{"formula": "sapphire (Al2O3)", "case": "Pt interstitial, charge -1, spin 1/2, about C1 symmetry, nucleus: Al with 5 O at 1.84 to 1.94 Å, 2.29 Å from the atom with the most spin", "xc": "r2SCAN on HSE06 geometries", "remark": "this charge is never the stable one", "quadrupole coupling eQVzz/h of ²⁷Al [MHz]": -11.8, "net spin on the atom (in its Voronoi cell) [electrons]": 0.073}
{"formula": "wurtzite AlN", "sg": "P6_3mc", "case": "H interstitial next to Zn replacing Al, charge +1, spin 1/2, about Cs symmetry, nucleus: Al with 4 N at 1.88 to 1.90 Å, 4.94 Å from the atom with the most spin, mean of 2 alike", "xc": "r2SCAN on HSE06 geometries", "quadrupole coupling eQVzz/h of ²⁷Al [MHz]": -1.81, "net spin on the atom (in its Voronoi cell) [electrons]": 0.005}